Computed values

## Mg5GaSn (P4/mmm, No. 123), mercury at the gallium position (Hg_Ga), 1 out of 8
optB88-vdW results
remark: doubtful: it includes the strain energy of another functional's geometry
substitutional energy: -0.16 eV

## Zr2TiSe6, 2D sheet
r2SCAN meta-GGA results
ionization potential: 5.81 eV

## Ca2BiSb (11-20) surface (R3m, No. 160), 4.9 Å thick
DFT (PBEsol) results
ionization potential: 3.73 eV

## AgNiO2 (001) surface (C2/c, No. 15), 5.0 Å thick
DFT-LDA results
maximum spin magnetic moment on a single atom: 0.647 μB

## MgB2C2 (Pnnm)
r²SCAN+D3(BJ) results
mean atomic volume: 9.1 Å³ per atom

## K3NaOBr2 (I4mm, No. 107)
DFT (PBEsol) results
ρ: 2.559 g/cm^3
average nearest-neighbor distance: 2.603 Å
lattice parameter along the a axis: 5.156 Å
c-axis length: 15.43 Å
mean K NN distance: 2.565 Å
mean Na NN distance: 2.216 Å

## AsO2 (Pnma), sheet, 2 layers
TASK results
ionization potential: 9.17 eV

## FeBi2F8 (010) surface (C2/m, No. 12), 7.3 Å thick
DFT (PBEsol) results
surface energy: 0.38 J m-2

## MgY5Sc4 (P4/mmm, No. 123), neutral yttrium vacancy (V_Y) (site 3 of 3), pure-element reservoirs, 40-atom supercell
DFT (PBEsol) results
ΔEf: 1.94 eV

## Sc2SiSe (001) surface (Cmcm, No. 63), 5.6 Å thick
DFT-LDA results
density of electronic states g(E) within roughly 0.2 eV on either side of the Fermi level: 0.707 states/eV per atom

## Ga4N3As (Pm, No. 6), neutral gallium-on-arsenic antisite (Ga_As), pure-element reservoirs, 32-atom supercell
vdW-DF3-opt1 results
remark: doubtful: it includes the strain energy of another functional's geometry
ΔEf: 0.64 eV

## YbMn2Ge2 (100) surface (I4/mmm, No. 139), 3.9 Å thick
DFT (PBEsol) results
maximum spin magnetic moment on a single atom: 2.801 μB

## SrCu2Sn (P6_3/mmc, No. 194)
rev-vdW-DF2 results
computed Eg: 0.00 eV

## ordered Cd0.5Hg0.5Se (010) surface (Cm, No. 8), 10.8 Å thick
HISS results
computed minimum vertical band gap: 1.773 eV

## ZnIn2Se4, copper at the zinc position (Cu_Zn) in a sheet, 1 out of 4
r²SCAN+D3(BJ) results
remark: doubtful: it includes the strain energy of another functional's geometry
substitutional energy: 1.67 eV

## Lu2S2Te (Immm, No. 71)
PET-OMat-S (machine-learned potential) results
arithmetic mean of the Voigt and Reuss shear moduli: 26.25 GPa
E_VRH: 66.89 GPa
VRH Poisson's ratio: 0.274
longitudinal sound speed in the polycrystalline material: 3.653 km/s
speed of sound (shear waves, polycrystal): 2.037 km/s
elastic Debye temperature θD: 221.2 K

## Ta6Nb5 (C2/m, No. 12), neutral tantalum vacancy (V_Ta) (site 3 of 3), 33-atom supercell, Ta-rich conditions
PET-OMAD-S (machine-learned potential) results
ΔEf: 2.83 eV

## L12 VPd3, yttrium at the palladium position (Y_Pd), 1 out of 24
HSE06 hybrid DFT results
remark: doubtful
net μ_spin per cell: 16.03 μB

## Ca2AlGeAs (P-1, No. 2), neutral aluminum vacancy (V_Al), pure-element reservoirs, 30-atom supercell
SCAN+rVV10 results
remark: doubtful: it includes the strain energy of another functional's geometry
ΔEf: 1.88 eV

## AgBO2 (001) surface (C2/c, No. 15), 5.7 Å thick
r2SCAN meta-GGA results
surface energy: 0.69 J m-2

## Cd2Pb4Sn6Te10SeS (P1, No. 1)
DFT (PBEsol) results
mean atomic volume: 30.0 Å³ per atom

## V2GaC MAX phase, silver at the gallium position (Ag_Ga), 1 out of 8
r2SCAN meta-GGA results
density of electronic states g(E) within roughly 0.4 eV on either side of the Fermi level: 0.571 states/eV per atom

## In3Ga3As2Sb4 (Pmm2, No. 25), germanium at the gallium position (Ge_Ga) (site 1 of 3), 1 out of 6
PET-OMAD-S+D3(BJ) (machine-learned potential) results
substitutional energy: 0.68 eV

## Sr2Ag2Ga (C2/c, No. 15)
HSE06 hybrid DFT results
computed Eg: 0.00 eV

## alpha-cristobalite BeF2 (P41212)
DFT-LDA results
computed minimum vertical band gap: 7.829 eV

## Pt8Te (I4/mmm, No. 139), neutral platinum vacancy (V_Pt) (next to 10 Pt and 2 Te), 27-atom supercell, Pt-rich conditions
HSE06 hybrid DFT results
remark: doubtful: it includes the strain energy of another functional's geometry
ΔEf: 0.13 eV

## Rh8LiSn15 (Imm2, No. 44)
HSE06 hybrid DFT results
density of electronic states g(E) within roughly 0.4 eV on either side of the Fermi level: 0.329 states/eV per atom

## La2Pt4SnSi3 (C222, No. 21)
HSE06 hybrid DFT results
density of electronic states g(E) within roughly 0.4 eV on either side of the Fermi level: 0.397 states/eV per atom

## Fe2Te (P-3m1, No. 164)
DFT-LDA results
lowest optical phonon frequency at Γ (imaginary shown as negative): 83.63 cm⁻¹

## Ba2LaPd4Sn3 (C222, No. 21), strontium at the barium position (Sr_Ba), 1 out of 6
r²SCAN+SOC results
remark: doubtful: it includes the strain energy of another functional's geometry
substitutional energy: 0.04 eV

## SrSn2 (P-3m1), Zn substituting for Sn, 1 in 18
DFT (PBEsol) results
density of electronic states g(E) within roughly 0.4 eV on either side of the Fermi level: 0.192 states/eV per atom

## Ba2PbB6O12 (R-3, No. 148), strontium at the barium position (Sr_Ba), 1 out of 4
DFT (PBEsol) results
substitutional energy: 0.13 eV